Q: What does r2SCAN-D4/SMD//B3LYP-D4 give for the aqueous cleavage of the Si-O bond of Si(CH=CH2)(OH)2-OSiH3 (a cluster model of a low-k film or a silane's monolayer) by OH⁻ (3 additional explicit water molecules, 1 M etchant, associative mechanism) (remark: this method missed its lab check; the change with temperature is unreliable)?
A: The lg(k/s⁻¹) per bond from Eyring theory at 80 °C and c(etchant) = 1 mol/L is 4.4.

Task: estimate the r2SCAN-D4/SMD//B3LYP-D4 result for the aqueous cleavage of the Ge-H bond of GeH(GeH3)2-H (a cluster model of germanium) by water (helped by F⁻) (3 extra explicit H2O, [etchant] = 1 M, direct route, no adduct) (remark: this method missed its lab check; the change with temperature is unreliable; ωB97M-V's barriers for Ge and SiGe are far above those from measured etch rates).
Answer: lg(k/s⁻¹) per bond from Eyring theory at 80 °C and c(etchant) = 1 mol/L -10.0

Q: What does DLPNO-CCSD(T)/CBS//B3LYP-D4 plus ωB97M-V/SMD solvation give for the aqueous reaction of HF with BF<sub>2</sub>-OSi(OH)<sub>3</sub> (a model cluster for borosilicate glass) that breaks the B–O bond (3 additional explicit water molecules, 1 M etchant, associative mechanism) (remark: this method missed its lab check; the change with temperature is unreliable; rough, as its top isn't a saddle)?
A: The lg(k/s⁻¹) per bond from Eyring theory at 80 °C and c(etchant) = 1 mol/L is 2.1.

Q: What does r2SCAN-D4/SMD//B3LYP-D4 give for acid hydrolysis of the Ti–O bond in the TiO<sub>2</sub> cluster model Ti(OH)<sub>2</sub>F-OTi(OH)<sub>3</sub> by aqueous H<sub>3</sub>O⁺ (1 M etchant, +3 explicit H2O, hydrolytic cleavage) (remark: this method missed its lab check; the change with temperature is unreliable; the metal has fewer neighbors than in many solids, so may react far more easily than its film; the metal may hold too few waters; ωB97M-V's barriers on metals are below measured ones; forms with a further bridge, which can be much lower, were left out)?
A: The lg(k/s⁻¹) per bond from Eyring theory at 80 °C and c(etchant) = 1 mol/L is 6.7 and the lg(k/s⁻¹) per bond from Eyring theory at 160 °C and c(etchant) = 1 mol/L is 5.8.

Q: What does PBE0-D3(BJ)/SMD//B3LYP-D4 give for H<sub>3</sub>O⁺-mediated hydrolysis of the Si–N bond of the SiO_xN_y model cluster Si(OSiH<sub>3</sub>)(NH<sub>2</sub>)<sub>2</sub>-NHSiH<sub>3</sub> in water (3 additional explicit water molecules, 1 M etchant, associative mechanism) (remark: this method missed its lab check; the change with temperature is unreliable; probably overstates the barrier, as another protonated group would leave first; ωB97M-V's Si-N barriers are far below those from measured etch rates)?
A: The lg(k/s⁻¹) per bond from Eyring theory at 80 °C and c(etchant) = 1 mol/L is 6.0 and the lg(k/s⁻¹) per bond from Eyring theory at 160 °C and c(etchant) = 1 mol/L is 6.9.

Task: estimate the DLPNO-CCSD(T)/CBS//B3LYP-D4 plus ωB97M-V/SMD solvation result for the aqueous cleavage of the Si-H bond of Si(OH)2F-H by F⁻ (3 further explicit waters, etchant at 1 mol/L, associative path) (remark: this method missed its lab check; the change with temperature is unreliable).
Answer: lg(k/s⁻¹) per bond from Eyring theory at 80 °C and c(etchant) = 1 mol/L -0.9

Task: estimate the ωB97M-V/C-PCM//B3LYP-D4 result for the aqueous cleavage of the Si-H bond of Si(SiH3)F2-H (a cluster model of silicon) by F⁻ (3 further explicit waters, etchant at 1 mol/L, associative path) (remark: this method missed its lab check; the change with temperature is unreliable).
Answer: lg(k/s⁻¹) per bond from Eyring theory at 80 °C and c(etchant) = 1 mol/L -0.6

Q: What does DLPNO-CCSD(T)/CBS//B3LYP-D4 plus ωB97M-V/SMD solvation give for the rupture of the Si–Br bond of the post-halogen-etch silicon model cluster Si(SiH<sub>3</sub>)<sub>3</sub>–Br by HF(aq) (3 additional explicit water molecules, 1 M etchant, associative mechanism) (remark: this method missed its lab check; the change with temperature is unreliable; rough, as its top isn't a saddle)?
A: The lg(k/s⁻¹) per bond from Eyring theory at 80 °C and c(etchant) = 1 mol/L is 4.1.

Task: estimate the PBE0-D3(BJ)/SMD//B3LYP-D4 result for the wet-etch step in which HF in water breaks the Si-Ge bond of the SiGe cluster model Si(SiH<sub>3</sub>)<sub>2</sub>(OH)-GeH<sub>3</sub> (3 additional explicit water molecules, 1 M etchant, associative mechanism) (remark: this method missed its lab check; the change with temperature is unreliable; ωB97M-V's barriers for Ge and SiGe are far above those from measured etch rates).
Answer: lg(k/s⁻¹) per bond from Eyring theory at 80 °C and c(etchant) = 1 mol/L -0.2

Task: estimate the PBE0-D3(BJ)/SMD//B3LYP-D4 result for the aqueous cleavage of the Si-Si bond of SiH2(OH)-Si(OH)3 (a cluster model of silicon) by HF2⁻ (3 further explicit waters, etchant at 1 mol/L, associative path) (remark: this method missed its lab check; the change with temperature is unreliable; B3LYP-D4 and ωB97M-V disagree, so the saddle may be misplaced).
Answer: lg(k/s⁻¹) per bond from Eyring theory at 80 °C and c(etchant) = 1 mol/L -2.7

Q: What does r2SCAN-D4/SMD//B3LYP-D4 give for the reaction in water of the HF<sub>2</sub>⁻ anion with the silicon nitride model compound Si(NH<sub>2</sub>)<sub>2</sub>F-NHSiH<sub>3</sub> to break the Si–N bond (no further explicit waters, etchant at 1 mol/L, associative path) (remark: this method missed its lab check; the change with temperature is unreliable; probably overstates the barrier, as another protonated group would leave first; with so few waters the separated reactants lie too high, so the etchant seems too reactive; ωB97M-V's Si-N barriers are far below those from measured etch rates)?
A: The lg(k/s⁻¹) per bond from Eyring theory at 80 °C and c(etchant) = 1 mol/L is 4.7.

Q: What does LC-ωPBE-D3(BJ)/SMD//B3LYP-D4 give for the aqueous cleavage of the Si-N bond of Si(OH)2-NH in the ring Si(OH)2NH(SiH2NH)3 (a cluster model of silicon nitride) by HF (3 further explicit waters, etchant at 1 mol/L, associative path) (remark: this method missed its lab check; the change with temperature is unreliable; ωB97M-V's Si-N barriers are far below those from measured etch rates)?
A: The lg(k/s⁻¹) per bond from Eyring theory at 80 °C and c(etchant) = 1 mol/L is 4.6.

Q: What does ωB97M-V/C-PCM//B3LYP-D4 give for the aqueous-phase oxidation of SiH(OH)<sub>2</sub>-GeH<sub>3</sub> (a cluster representing SiGe) at the Si-Ge bond by the HO<sub>2</sub>⁻ ion (reactants plus 3 explicit H2O, etchant conc. 1 M, multistep oxidative route) (remark: this method missed its lab check; the change with temperature is unreliable; ωB97M-V's barriers for Ge and SiGe are far above those from measured etch rates)?
A: The lg(k/s⁻¹) per bond from Eyring theory at 80 °C and c(etchant) = 1 mol/L is 8.4.

Task: estimate the LC-ωPBE-D3(BJ)/SMD//B3LYP-D4 result for the aqueous cleavage of the Si-Si bond of SiH(SiH3)(OH)-SiH3 (a cluster model of silicon) by water (helped by H3PO4) (3 further explicit waters, etchant at 1 mol/L, associative path) (remark: this method missed its lab check; the change with temperature is unreliable).
Answer: lg(k/s⁻¹) per bond from Eyring theory at 80 °C and c(etchant) = 1 mol/L -5.9 and lg(k/s⁻¹) per bond from Eyring theory at 160 °C and c(etchant) = 1 mol/L -4.4

Task: estimate the PBE0-D3(BJ)/SMD//B3LYP-D4 result for the aqueous wet-etch step in which HF breaks the Ge-H bond of GeH(GeH<sub>3</sub>)<sub>2</sub>-H (a cluster model for germanium) (1 further explicit water, etchant at 1 mol/L, direct path with no adduct) (remark: this method missed its lab check; the change with temperature is unreliable; ωB97M-V's barriers for Ge and SiGe are far above those from measured etch rates).
Answer: lg(k/s⁻¹) per bond from Eyring theory at 80 °C and c(etchant) = 1 mol/L -13.1

Q: What does r2SCAN-D4/SMD//B3LYP-D4 give for the breaking of the Si-O bond in a cluster model of SiO<sub>2</sub>, Si(OH)<sub>3</sub>-OSiH<sub>3</sub>, on reaction with F⁻ in the aqueous phase (1 further explicit water, etchant at 1 mol/L, associative path) (remark: this method missed its lab check; the change with temperature is unreliable; with so few waters the separated reactants lie too high, so the etchant seems too reactive)?
A: The lg(k/s⁻¹) per bond from Eyring theory at 80 °C and c(etchant) = 1 mol/L is 7.2.

Task: estimate the DLPNO-CCSD(T)/CBS//B3LYP-D4 plus ωB97M-V/SMD solvation result for the aqueous oxidation of the Si-H bond of Si(OSiH3)3-H (a cluster model of silicon's native oxide) by H2O2 (3 further explicit waters, etchant at 1 mol/L, multistep oxidation) (remark: this method missed its lab check; the change with temperature is unreliable).
Answer: lg(k/s⁻¹) per bond from Eyring theory at 80 °C and c(etchant) = 1 mol/L -7.6

Task: estimate the ωB97M-V/C-PCM//B3LYP-D4 result for the aqueous cleavage of the Si-O bond of Si(CH3)3-OSi(OH)3 (a cluster model of a silylated oxide or low-k film) by OH⁻ with N(CH3)4⁺ (1 M pre-complexed etchant, +3 explicit H2O, associative route) (remark: this method missed its lab check; the change with temperature is unreliable).
Answer: decadic logarithm of the Eyring–Polanyi rate per bond in s⁻¹ at 80 °C with the pre-formed etchant complex at 1 mol dm⁻³ -0.1

Task: estimate the PBE0-D3(BJ)/SMD//B3LYP-D4 result for the aqueous cleavage of the Si-Si bond of SiH2(OH)-SiH2PH2 (a cluster model of phosphorus-doped silicon) by OH⁻ (3 further explicit waters, etchant at 1 mol/L, associative path) (remark: this method missed its lab check; the change with temperature is unreliable).
Answer: lg(k/s⁻¹) per bond from Eyring theory at 80 °C and c(etchant) = 1 mol/L 4.0

Q: What does DLPNO-CCSD(T)/CBS//B3LYP-D4 plus ωB97M-V/SMD solvation give for the aqueous cleavage of the Ga-As bond of Ga(OH)2(H2O)-AsH2 (a cluster model of GaAs) by OH⁻ (1 further explicit water, etchant at 1 mol/L, hydrolysis) (remark: this method missed its lab check; the change with temperature is unreliable; the metal has fewer neighbors than in many solids, so may react far more easily than its film; the metal may hold too few waters; with so few waters the separated reactants lie too high, so the etchant seems too reactive; ωB97M-V's barriers on metals are below measured ones)?
A: The lg(k/s⁻¹) per bond from Eyring theory at 80 °C and c(etchant) = 1 mol/L is -1.1.

Q: What does r2SCAN-D4/SMD//B3LYP-D4 give for the aqueous cleavage of the Si-O bond of Si(OH)3-OGe(OH)3 (a cluster model of SiGe's oxide) by acid hydrolysis with H3O⁺ (3 further explicit waters, etchant at 1 mol/L, associative path) (remark: this method missed its lab check; the change with temperature is unreliable; probably too high, as the hydronium must stay beside the bond)?
A: The lg(k/s⁻¹) per bond from Eyring theory at 80 °C and c(etchant) = 1 mol/L is -0.8 and the lg(k/s⁻¹) per bond from Eyring theory at 160 °C and c(etchant) = 1 mol/L is -0.5.

Task: estimate the r2SCAN-D4/SMD//B3LYP-D4 result for the aqueous cleavage of the Si-O bond of Si(OH)2F-OSiH3 (a cluster model of SiO2) by HF (3 further explicit waters, etchant at 1 mol/L, associative path) (remark: this method missed its lab check; the change with temperature is unreliable).
Answer: lg(k/s⁻¹) per bond from Eyring theory at 80 °C and c(etchant) = 1 mol/L 5.8

Q: What does PBE0-D3(BJ)/SMD//B3LYP-D4 give for Si–O bond scission in Si(CH<sub>3</sub>)<sub>3</sub>–OH (low-k SiCOH cluster model) by HF together with H<sub>3</sub>O⁺ in water (direct mechanism with no adduct intermediate, 3 additional explicit waters, preformed etchant complex at 1 mol/L) (remark: this method missed its lab check; the change with temperature is unreliable)?
A: The decadic logarithm of the Eyring–Polanyi rate per bond in s⁻¹ at 80 °C with the pre-formed etchant complex at 1 mol dm⁻³ is 2.4.

Task: estimate the r2SCAN-D4/SMD//B3LYP-D4 result for water-induced Si–Cl bond scission in the SiH(SiH<sub>3</sub>)<sub>2</sub>–Cl cluster model of post-halogen-etch Si in aqueous media (associative mechanism, in pure water, 3 extra water molecules treated explicitly) (remark: this method missed its lab check; the change with temperature is unreliable; rough, as its top isn't a saddle).
Answer: base-10 logarithm of the per-bond Eyring rate (s⁻¹) in neat water at 80 °C 7.3 and base-10 logarithm of the per-bond Eyring rate (s⁻¹) in neat water at 160 °C 7.1

Q: What does LC-ωPBE-D3(BJ)/SMD//B3LYP-D4 give for the breaking of the Ge-O bond in a cluster model of GeO<sub>2</sub>, Ge(OH)F<sub>2</sub>-OGe(OH)<sub>3</sub>, on reaction with F⁻ in the aqueous phase (3 additional explicit water molecules, 1 M etchant, associative mechanism) (remark: this method missed its lab check; the change with temperature is unreliable)?
A: The lg(k/s⁻¹) per bond from Eyring theory at 80 °C and c(etchant) = 1 mol/L is 9.3.

Q: What does ωB97M-V/C-PCM//B3LYP-D4 give for the aqueous cleavage of the Si-F bond of Si(SiH3)3-F (a cluster model of silicon after a halogen's etch) by water (helped by F⁻) (3 additional explicit water molecules, 1 M etchant, associative mechanism) (remark: this method missed its lab check; the change with temperature is unreliable)?
A: The lg(k/s⁻¹) per bond from Eyring theory at 80 °C and c(etchant) = 1 mol/L is 4.1.

Task: estimate the LC-ωPBE-D3(BJ)/SMD//B3LYP-D4 result for Si–C bond cleavage by aqueous OH⁻ in the low-k organosilicate cluster model SiF<sub>3</sub>-CH<sub>3</sub> (no further explicit waters, etchant at 1 mol/L, associative path) (remark: this method missed its lab check; the change with temperature is unreliable; with so few waters the separated reactants lie too high, so the etchant seems too reactive).
Answer: lg(k/s⁻¹) per bond from Eyring theory at 80 °C and c(etchant) = 1 mol/L -10.3

Q: What does r2SCAN-D4/SMD//B3LYP-D4 give for the breaking of the Zr-O bond in a cluster model of ZrO<sub>2</sub>, Zr(OH)<sub>3</sub>-OZr(OH)<sub>3</sub>, on reaction with Cl⁻ in the aqueous phase (3 additional explicit water molecules, 1 M etchant, pathway in which the metal first binds the incoming group) (remark: this method missed its lab check; the change with temperature is unreliable; the metal has fewer neighbors than in many solids, so may react far more easily than its film; the metal may hold too few waters; ωB97M-V's barriers on metals are below measured ones; forms with a further bridge, which can be much lower, were left out)?
A: The lg(k/s⁻¹) per bond from Eyring theory at 80 °C and c(etchant) = 1 mol/L is 5.8.

Task: estimate the LC-ωPBE-D3(BJ)/SMD//B3LYP-D4 result for the aqueous cleavage of the Si-O bond of Si(OH)3-OH by H2O2 (keeping its O-O bond) (3 additional explicit water molecules, 1 M etchant, associative mechanism) (remark: this method missed its lab check; the change with temperature is unreliable).
Answer: lg(k/s⁻¹) per bond from Eyring theory at 80 °C and c(etchant) = 1 mol/L -0.4

Q: What does ωB97M-V/C-PCM//B3LYP-D4 give for the aqueous cleavage of the Si-N bond of Si(NH2)-NH at a corner of the cage Si4(NH)6, whose other corners bear H (a cluster model of silicon nitride) by acid hydrolysis with H3O⁺ (3 additional explicit water molecules, 1 M etchant, associative mechanism) (remark: this method missed its lab check; the change with temperature is unreliable; ωB97M-V's Si-N barriers are far below those from measured etch rates)?
A: The lg(k/s⁻¹) per bond from Eyring theory at 80 °C and c(etchant) = 1 mol/L is 10.9 and the lg(k/s⁻¹) per bond from Eyring theory at 160 °C and c(etchant) = 1 mol/L is 10.7.

Task: estimate the PBE0-D3(BJ)/SMD//B3LYP-D4 result for the aqueous cleavage of the As-O bond of As(OH)2-OAs(OH)2 (a cluster model of the native oxide of a III-V compound of As) by HF with H3O⁺ (direct mechanism with no adduct intermediate, 3 additional explicit waters, preformed etchant complex at 1 mol/L) (remark: this method missed its lab check; the change with temperature is unreliable).
Answer: decadic logarithm of the Eyring–Polanyi rate per bond in s⁻¹ at 80 °C with the pre-formed etchant complex at 1 mol dm⁻³ 3.5

Q: What does LC-ωPBE-D3(BJ)/SMD//B3LYP-D4 give for the reaction of the SiO<sub>2</sub> model cluster Si(OH)<sub>2</sub>F-OSiH<sub>3</sub> with OH⁻ and N(CH<sub>3</sub>)<sub>4</sub>⁺ in water that breaks the Si–O bond (1 M pre-complexed etchant, +3 explicit H2O, associative route) (remark: this method missed its lab check; the change with temperature is unreliable)?
A: The decadic logarithm of the Eyring–Polanyi rate per bond in s⁻¹ at 80 °C with the pre-formed etchant complex at 1 mol dm⁻³ is 4.7.